DFT results

[r2SCAN with HSE06 band edges] marcasite-type RuP2 in Pnnm, O on P's site, in the growth that favours it most: midgap formation energy = 2.04 eV
[r2SCAN with HSE06 band edges] X1-lutetium monosilicate, Cl atom occupying an O lattice site, lattice site 4e (0.29, 0.06, 0.3), growth environment where the defect forms most readily: midgap formation energy = 2.06 eV
[r2SCAN with HSE06 band edges] MoO6Sr3 in P21/c, La atom occupying a Sr lattice site, Wyck. 2a, frac. coords. 0 0 0, most defect-favoring growth limit (remark: further charges may be stable; Its formation energy is below zero at every Fermi level, so either the crystal takes up this defect in bulk, or a competing phase that would limit it isn't listed): midgap formation energy = -1.14 eV
[r2SCAN with HSE06 band edges] Li4NbO12Ta3 in R3, Co atom occupying a Li lattice site, Wyck. 3a, frac. coords. 0 0 0.75, most defect-favoring growth limit (remark: further charges may be stable): midgap formation energy = -0.64 eV
[r2SCAN+rVV10 with HSE06 band edges] molybdenite (moly disulfide) in P63/mmc, As atom occupying a Mo lattice site, Δμ at the growth limit of lowest defect ΔH_f: midgap formation energy = 2.81 eV
[r2SCAN with HSE06 band edges] Ag2InGaO4 in P-3m1, Si on Ga's site, in equilibrium with the phases into which the crystal would decompose: midgap formation energy = 1.63 eV
[r2SCAN with HSE06 band edges] Ca2Ge3O8 in C2/m, Al atom occupying a Ge lattice site, 4h position, fractional coordinates 0, 0.26, 0.5, optimal growth conditions for forming this defect (remark: further charges may be stable): midgap formation energy = 0.99 eV
[r2SCAN+rVV10 with HSE06 band edges] monoclinic diarsenic triselenide in P21/c, As-on-Se antisite defect, lattice site 4e (0.13, 0.62, 0.6), growth environment where the defect forms most readily (remark: further charges may be stable): midgap formation energy = 0.84 eV